formula	case	functional	remark	Bader charge on Se at the site of attack [e]	partial charge (Bader) on the leaving Se [e]
amorphous GeSe2	reaction Se-Se + HF → Se-F + H-Se of one molecule with one Se-Se bond, at one 2.31 Å bond picked as typical, with the attacked Se bonded to 1 Se and 1 Ge, and the leaving Se to 1 Se and 1 Ge at an angle of 100° to the bond, before the molecule comes	r²SCAN+rVV10	a learned potential made the glass	-0.17	-0.20